- VGaO2 (#166), (11-20) slab, 4.1 Å thick film: HSE06 hybrid DFT DOS within ~0.2 eV of EF 0.288 states/eV per atom